Formula	Symmetry	Case	Theory	Result
CrB6H16	P-1, triclinic	-	r2SCAN+rVV10	Cr-projected ⟨ωph⟩ 164 cm-1; B-projected ⟨ωph⟩ 621 cm-1; H-projected ⟨ωph⟩ 1353 cm-1
Mg2CdZnS4	I-42m, tetragonal	for T = 300 K	DFT-r2SCAN	lattice thermal conductivity κL in the a direction 11 W m-1 K-1; κ_lat (b axis) 11 W m-1 K-1; lattice part of the thermal conductivity along c 8.2 W m-1 K-1